First-principles data

monoclinic hafnia (#14), Hf-site Os, net spin 2 μB at charge 0 and 1 μB at charge -1
functional: r²SCAN
remark: such values missed their lab check
FWHM at 0 K of the luminescence from electron capture by a centre of charge 0: 0.49 eV